Task: estimate the PBE0-D3(BJ)//ωB97X-D3(BJ) result for the gas-phase dissociative ionization e⁻ + InMe(SMe) → InMe + SMe⁺ + 2 e⁻ (remark: not checked against measurements).
Answer: thermodynamic energy threshold E_thr at 0 K 10.73 eV